DFT results

a shorted capacitor of wurtzite Al0.86Sc0.14N (0001) between N-ended MoN(0001) electrodes, 8 cation planes thick, ordered alloy with zigzag chains of the rarer cation, NiAs-type MoN strained to fit the film, abrupt single-domain model, at the interface that the polarization points toward
functional: r²SCAN+rVV10
remark: not checked against measurements; an electrode reconstructed
density of atomic contacts across the interface between film-side Al and electrode-side N: 9.9 per nm²
shortest Al(film)–N(electrode) distance: 1.96 angstrom
mean separation of film Al and electrode N atoms in contact across the interface: 2.02 angstrom
density of atomic contacts across the interface between film-side Sc and electrode-side N: 4.9 per nm²
shortest Sc(film)–N(electrode) distance: 2.29 angstrom
mean separation of film Sc and electrode N atoms in contact across the interface: 2.29 angstrom